tetragonal Y-Pd compound Y3Pd2(100) slab (space group P4/mbm), d_slab = 7.7 Å by r2SCAN -> surface energy 1.24 J/m²
tetragonal Hf2Ge (hafnium germanide) (space group I4/mcm), (101) face, d_slab = 6.1 Å by PET-OMAD-S (machine-learned potential) -> surface energy 2.03 J/m²
cubic ordered NbW0.5Mo0.5(110) slab (space group F-43m), d_slab = 9.0 Å by PBEsol -> surface energy 2.86 J/m²
SnGe4Te5 (space group Cm), (010) surface, 8.4 Å film by PET-OMat-S (machine-learned potential) -> surface energy 0.21 J/m²
orthorhombic indium antimony telluride(100) slab (space group Immm), d_slab = 8.6 Å by HSE06 (remark: doubtful: it includes the strain energy of another functional's geometry) -> surface energy 0.31 J/m²
orthorhombic Ti-Co-Sn compound TiCoSn(100) slab (space group Pnma), d_slab = 12.4 Å by r2SCAN -> surface energy 1.66 J/m²
tetragonal La-Nb-Al compound LaNb2Al4(100) slab (space group I4/mmm), d_slab = 10.5 Å by r2SCAN+SOC -> surface energy 1.61 J/m²
tetragonal Hf-Ru compound Hf2Ru(101) slab (space group P4/mmm), d_slab = 12.3 Å by r2SCAN -> surface energy 2.40 J/m²
monoclinic Zn2Hg2S3Se(010) slab (space group Cm), d_slab = 10.0 Å by r2SCAN -> surface energy 0.29 J/m²
monoclinic CsAg3Se2 (cesium silver selenide) (space group C2/m), (100) face, d_slab = 15.2 Å by HSE06 -> surface energy 0.38 J/m²
rhombohedral Pd-Au-Sn compound Pd3AuSn6(11-20) slab (space group R-3m), d_slab = 6.6 Å by rev-vdW-DF2 (remark: doubtful: it includes the strain energy of another functional's geometry) -> surface energy 0.78 J/m²
SrTaIr (space group P4/nmm), (100) surface, 4.5 Å film by vdW-DF2 (remark: doubtful: it includes the strain energy of another functional's geometry) -> surface energy 1.24 J/m²